cubic CuHf3N4 (Pm-3m, #221) / DFT (r2SCAN) / electron-phonon resistivity at 300 K: 15.2 μΩ·cm